Computed values

Calculations on the surface step CH3C(O)2CHC(CH)O* + O* → CH3C(O)2CHC(C)O* + OH* on the (100) face of rhodium with harmonic transition-state theory on r2SCAN+rVV10//rev-vdW-DF2 (remark: the same calculation in rev-vdW-DF2 missed its lab check on barriers) yield a log10 of the forward reaction rate per site in s⁻¹ at unit coverages and 200 °C of 1.5, a log10 of the forward reaction rate per site in s⁻¹ at unit coverages and 300 °C of 3.4, a log10 of the forward reaction rate per site in s⁻¹ at unit coverages and 400 °C of 4.8 and a log10 of the reverse rate constant in s⁻¹ at 300 °C, per site at unit coverages of 2.3. Calculations on the reaction CHCOH* → CCOH* + H* on Ir(100) with harmonic transition-state theory on RPBE//rev-vdW-DF2 yield a 200 °C forward rate constant, log10(k/s⁻¹) of 2.6, a 300 °C forward rate constant, log10(k/s⁻¹) of 4.5, a 400 °C forward rate constant, log10(k/s⁻¹) of 5.8, a log10 of the reverse rate constant in s⁻¹ at 300 °C, per site at unit coverages of 6.7 and a log10 of the reaction probability per incident gas molecule at 300 °C of 0.0. Calculations on the decomposition of surface-bound CH3OH to surface-bound CH2OH and H on Mo(110) with 7.1 coadsorbed CO per nm² (slab cell with a surface area of 1.12 nm²) with harmonic transition-state theory on RPBE//rev-vdW-DF2 yield a 200 °C forward rate constant, log10(k/s⁻¹) of 2.8, a 300 °C forward rate constant, log10(k/s⁻¹) of 4.4, a 400 °C forward rate constant, log10(k/s⁻¹) of 5.6 and a log10 of the reverse rate constant in s⁻¹ at 300 °C, per site at unit coverages of 6.8. Calculations on the reaction Ru(CH3)Cp(CO)2* → Ru(CH3)(CO)2* + (Cp)* on Ru(0001) precovered with 7.5 CO per nm² (slab cell with a surface area of 1.59 nm²) with harmonic transition-state theory on rev-vdW-DF2 (remark: this method missed its lab check on clean surfaces' barriers; the barrier may be too high, as the path starts above the reactants' lowest state; the path may rise further; only an estimate, as no saddle converged; may be too fast, as any rise to the separated fragments isn't counted) yield a 200 °C forward rate constant, log10(k/s⁻¹) of 0.0, a 300 °C forward rate constant, log10(k/s⁻¹) of 2.3, a 400 °C forward rate constant, log10(k/s⁻¹) of 3.9 and a log10 of the reactive sticking coefficient at 300 °C, neglecting site blocking by the layer of 0.0. Calculations on the reaction Al(C2H5)(Cp)* → Al(C2H5)* + (Cp)* on Al/Rh-terminated RhAl(110) with harmonic transition-state theory on RPBE//rev-vdW-DF2 (remark: an adsorbate's ring lies on the surface, and has nearly left its metal) yield a 200 °C forward rate constant, log10(k/s⁻¹) of 11.4, a 300 °C forward rate constant, log10(k/s⁻¹) of 11.8 and a 400 °C forward rate constant, log10(k/s⁻¹) of 12.1. With harmonic transition-state theory on RPBE//rev-vdW-DF2, we obtain for the reaction Cu(P(CH3)3)(acac)* → Cu(P(CH3)3)* + acac* on Al-terminated θ-CuAl2(001) precovered with 10.9 Al per nm² (1.83 nm² cell, acac: acetylacetonate) (remark: the surface itself rearranges; an adsorbed state may be short-lived; it may split as it lands; the saddle has no imaginary mode on a rigid slab; an earlier saddle may be higher) a 200 °C forward rate constant, log10(k/s⁻¹) of 11.2, a 300 °C forward rate constant, log10(k/s⁻¹) of 11.4 and a 400 °C forward rate constant, log10(k/s⁻¹) of 11.6. With harmonic transition-state theory on RPBE//rev-vdW-DF2, we obtain for the elementary step SiI3N(C(CH3)(NCH3))(CH3)* → I* + SiI2N(C(CH3)(NCH3))(CH3)* on Ni/Si-terminated NiSi(010), axis setting b < a < c (remark: a lower, chelated state may have been missed; may include a sideways shift of the top layer, which this method favours) a 200 °C forward rate constant, log10(k/s⁻¹) of 7.2, a 300 °C forward rate constant, log10(k/s⁻¹) of 8.2 and a 400 °C forward rate constant, log10(k/s⁻¹) of 8.9. With harmonic transition-state theory on RPBE//rev-vdW-DF2, we obtain for the reaction dmbd* → CH3C(CH)C(CH2)CH3* + H* on Al/Ru-terminated RuAl(110) (dmbd: 2,3-dimethylbutadiene) a 200 °C forward rate constant, log10(k/s⁻¹) of 8.7, a 300 °C forward rate constant, log10(k/s⁻¹) of 9.4, a 400 °C forward rate constant, log10(k/s⁻¹) of 10.0, a log10 of the reverse rate constant in s⁻¹ at 300 °C, per site at unit coverages of 8.6 and a log10 of the reaction probability per incident gas molecule at 300 °C of -2.6.